Computed values

Compound  Symmetry  Method  Remark  Result
L10 PdZn  -  r2SCAN meta-GGA  not checked against measurements  contribution of open sheets to the total Fermi surface area 52 %; fraction of the total Fermi surface area in closed hole pockets 46 %; closed electron pocket share of the Fermi surface area 2 %
Al3Ir  P63/mmc  r2SCAN meta-GGA  not checked against measurements; the lattice has imaginary phonons at 295 K in one or more functionals  contribution of open sheets to the total Fermi surface area 53 %; fraction of the total Fermi surface area in closed hole pockets 47 %
D022 HfGa3  I4/mmm  r2SCAN meta-GGA  not checked against measurements  contribution of open sheets to the total Fermi surface area 72 %; fraction of the total Fermi surface area in closed hole pockets 28 %
Os2Al3  I4/mmm  r2SCAN meta-GGA  not checked against measurements  contribution of open sheets to the total Fermi surface area 100 %
δ-Ni2Al3  P-3m1  r2SCAN meta-GGA  not checked against measurements  contribution of open sheets to the total Fermi surface area 79 %; fraction of the total Fermi surface area in closed hole pockets 19 %; closed electron pocket share of the Fermi surface area 2 %
Ni2Ga3  P-3m1  r2SCAN meta-GGA  not checked against measurements  contribution of open sheets to the total Fermi surface area 75 %; fraction of the total Fermi surface area in closed hole pockets 19 %; closed electron pocket share of the Fermi surface area 6 %
TaPd2  Immm  r2SCAN meta-GGA  not checked against measurements  contribution of open sheets to the total Fermi surface area 100 %
LiAg2Al  Fm-3m  r2SCAN meta-GGA  not checked against measurements  contribution of open sheets to the total Fermi surface area 87 %; fraction of the total Fermi surface area in closed hole pockets 13 %
δ′-Al3Li  -  r2SCAN meta-GGA  not checked against measurements  contribution of open sheets to the total Fermi surface area 30 %; closed electron pocket share of the Fermi surface area 49 %; fraction of the total Fermi surface area in closed hole pockets 21 %
YAu2  I4/mmm  r2SCAN meta-GGA  not checked against measurements  contribution of open sheets to the total Fermi surface area 100 %
LiPtGa2  Fm-3m  r2SCAN meta-GGA  not checked against measurements  contribution of open sheets to the total Fermi surface area 98 %; fraction of the total Fermi surface area in closed hole pockets 2 %
HfNi2Si2  I4/mmm  r2SCAN meta-GGA  not checked against measurements  contribution of open sheets to the total Fermi surface area 91 %; fraction of the total Fermi surface area in closed hole pockets 9 %
Ag2ScAl  Fm-3m  r2SCAN meta-GGA  not checked against measurements  closed electron pocket share of the Fermi surface area 41 %; fraction of the total Fermi surface area in closed hole pockets 59 %
NaTl-type LiZn  Fd-3m  r2SCAN meta-GGA  not checked against measurements  contribution of open sheets to the total Fermi surface area 87 %; fraction of the total Fermi surface area in closed hole pockets 13 %
Heusler Cu2ZrAl  -  r2SCAN meta-GGA  not checked against measurements  contribution of open sheets to the total Fermi surface area 100 %
V3B4  Immm  r2SCAN meta-GGA  not checked against measurements  contribution of open sheets to the total Fermi surface area 80 %; closed electron pocket share of the Fermi surface area 20 %
Al6Re  Cmcm  r2SCAN meta-GGA  not checked against measurements  contribution of open sheets to the total Fermi surface area 99 %; fraction of the total Fermi surface area in closed hole pockets 1 %
D03 Cu3Al  -  r2SCAN meta-GGA  not checked against measurements; the lattice has imaginary phonons at 295 K in one or more functionals  contribution of open sheets to the total Fermi surface area 85 %; fraction of the total Fermi surface area in closed hole pockets 15 %
9R Li  -  r2SCAN meta-GGA  not checked against measurements  contribution of open sheets to the total Fermi surface area 75 %; closed electron pocket share of the Fermi surface area 26 %
rock-salt ZrN  Fm-3m  r2SCAN meta-GGA  not checked against measurements  contribution of open sheets to the total Fermi surface area 91 %; closed electron pocket share of the Fermi surface area 9 %
V3PN  Cmcm  r2SCAN meta-GGA  not checked against measurements  contribution of open sheets to the total Fermi surface area 89 %; closed electron pocket share of the Fermi surface area 4 %; fraction of the total Fermi surface area in closed hole pockets 7 %
CaCu5-type YCu5  -  r2SCAN meta-GGA  not checked against measurements  contribution of open sheets to the total Fermi surface area 81 %; closed electron pocket share of the Fermi surface area 19 %; fraction of the total Fermi surface area in closed hole pockets 1 %
Nb  -  r2SCAN meta-GGA  not checked against measurements  contribution of open sheets to the total Fermi surface area 41 %; fraction of the total Fermi surface area in closed hole pockets 59 %
D011 Al3Ni  -  r2SCAN meta-GGA  not checked against measurements  contribution of open sheets to the total Fermi surface area 87 %; closed electron pocket share of the Fermi surface area 10 %; fraction of the total Fermi surface area in closed hole pockets 4 %
SrPt3Al2  P6/mmm  r2SCAN meta-GGA  not checked against measurements; the lattice has imaginary phonons at 295 K in one or more functionals  contribution of open sheets to the total Fermi surface area 80 %; closed electron pocket share of the Fermi surface area 19 %
AuGa2  Fm-3m  r2SCAN meta-GGA  not checked against measurements  contribution of open sheets to the total Fermi surface area 93 %; closed electron pocket share of the Fermi surface area 7 %
β1-Ni3Si  -  r2SCAN meta-GGA  not checked against measurements  contribution of open sheets to the total Fermi surface area 58 %; closed electron pocket share of the Fermi surface area 42 %
L21 Pd2HfAl  -  r2SCAN meta-GGA  not checked against measurements; the lattice has imaginary phonons at 295 K in one or more functionals  contribution of open sheets to the total Fermi surface area 72 %; closed electron pocket share of the Fermi surface area 13 %; fraction of the total Fermi surface area in closed hole pockets 15 %
YNi2Si2  I4/mmm  r2SCAN meta-GGA  not checked against measurements  contribution of open sheets to the total Fermi surface area 79 %; fraction of the total Fermi surface area in closed hole pockets 22 %
Heusler Ni2ZnGe  -  r2SCAN meta-GGA  not checked against measurements  contribution of open sheets to the total Fermi surface area 86 %; fraction of the total Fermi surface area in closed hole pockets 14 %
half-Heusler MgNiBi  F-43m  r2SCAN meta-GGA  not checked against measurements  contribution of open sheets to the total Fermi surface area 94 %; fraction of the total Fermi surface area in closed hole pockets 6 %
B2 TiRe  -  r2SCAN meta-GGA  not checked against measurements  contribution of open sheets to the total Fermi surface area 36 %; fraction of the total Fermi surface area in closed hole pockets 65 %